DFT results

Mo2SSe3, sheet, -1% uniaxial strain in its plane, at right angles to a shortest lattice vector; DFT-PBEsol; in-plane transverse strain 0.225 %
TiSTe, 2D form, uniaxial ΔL/L_0 = -0.75% along the in-plane direction orthogonal to a shortest lattice vector; DFT-PBEsol; in-plane transverse strain 0.103 %
Ga4Te2SeS, sheet, +2% uniaxial strain along a shortest lattice vector; DFT-PBEsol; in-plane transverse strain -0.478 %
SnGeS2TeSe, 2D form, uniaxial ΔL/L_0 = +2% along the in-plane direction orthogonal to a shortest lattice vector; DFT-PBE; in-plane transverse strain -0.606 %
TiSSe, sheet, +2.4% uniaxial strain in its plane, at right angles to a shortest lattice vector; DFT-PBEsol; in-plane transverse strain -0.522 %
WMoTe4, sheet, +2% uniaxial strain along a shortest lattice vector; DFT-PBEsol; in-plane transverse strain -0.531 %
In4TeSeS2, 2D form, uniaxial ΔL/L_0 = +2% along the in-plane direction orthogonal to a shortest lattice vector; DFT (r2SCAN); in-plane transverse strain -0.517 %
TiVO4, 2D form, uniaxial ΔL/L_0 = +0.75% along the in-plane direction orthogonal to a shortest lattice vector; DFT-PBEsol; in-plane transverse strain -0.129 %
NbMoS3Se, 2D form, uniaxially strained by -0.75% along a shortest lattice vector; DFT-PBE; in-plane transverse strain 0.194 %
TaRe2S5Se, 2D form, uniaxial ΔL/L_0 = +2.4% along the in-plane direction orthogonal to a shortest lattice vector; DFT-PBE; in-plane transverse strain -0.773 %
In6Se5S, 2D form, uniaxially strained by +2% along a shortest lattice vector; DFT (r2SCAN); in-plane transverse strain -0.592 %
MoTe2, 2D form, uniaxially strained by +1.5% along a shortest lattice vector; DFT-PBE; in-plane transverse strain -0.443 %
TiPtSe2Te2, 2D form, uniaxially strained by +1% along a shortest lattice vector; DFT (r2SCAN); in-plane transverse strain -0.172 %
MnSb2F12, sheet, -0.75% uniaxial strain in its plane, at right angles to a shortest lattice vector; DFT (r2SCAN); in-plane transverse strain 0.265 %
Hf2ZrS4Se2, 2D form, uniaxially strained by +3.2% along a shortest lattice vector; DFT (r2SCAN); in-plane transverse strain -0.617 %
NaSbSeTe, 2D form, uniaxially strained by -2.4% along a shortest lattice vector; DFT-PBEsol; in-plane transverse strain 1.282 %
Hf2TiSe6, sheet, +2% uniaxial strain along a shortest lattice vector; DFT (r2SCAN); in-plane transverse strain -0.388 %
BiSb3Se2Te4, 2D form, uniaxial ΔL/L_0 = +0.8% along the in-plane direction orthogonal to a shortest lattice vector; DFT-PBEsol; in-plane transverse strain -0.170 %
SnGeSb4Te8, sheet, +2% uniaxial strain along a shortest lattice vector; DFT-PBE; in-plane transverse strain -0.460 %
MoReS2Se2, sheet, +4.5% uniaxial strain in its plane, at right angles to a shortest lattice vector; DFT-PBEsol; in-plane transverse strain -0.660 %
MgFeClBr3, sheet, +4% uniaxial strain in its plane, at right angles to a shortest lattice vector; DFT-PBEsol; in-plane transverse strain -0.902 %
ZrSnSe4, sheet, +2.4% uniaxial strain in its plane, at right angles to a shortest lattice vector; DFT-PBEsol; in-plane transverse strain -0.430 %
TaWS3Se, 2D form, uniaxial ΔL/L_0 = +2% along the in-plane direction orthogonal to a shortest lattice vector; DFT-PBEsol; in-plane transverse strain -0.477 %
TaMoSe4, 2D form, uniaxial ΔL/L_0 = -3% along the in-plane direction orthogonal to a shortest lattice vector; DFT-PBE; in-plane transverse strain 0.798 %
TiPBr, 2D form, uniaxial ΔL/L_0 = -3% along the in-plane direction orthogonal to a shortest lattice vector; DFT-PBEsol; in-plane transverse strain 0.327 %